Calculated properties

Crystal, Symmetry, Method, Au–F nearest-neighbor distance [Å], Au–Br nearest-neighbor distance [Å]
AuBrF2, #52, r2SCAN+rVV10, 1.95, 2.41